Computed values

Calculations on gaseous AlH(SiMe3) (name: hydrido(trimethylsilyl)aluminium) with CCSD(T)//ωB97X-D3(BJ) (remark: not checked against measurements) yield an ionisation energy (vertical) of 6.80 eV, an adiabatic IP of 6.06 eV, an AEA of 1.31 eV and an anion vertical detachment energy of 1.68 eV.
Calculations on gaseous ZnEtF (name: ethylfluorozinc) with ωB97M-V//ωB97X-D3(BJ) yield an ionisation energy (vertical) of 10.52 eV.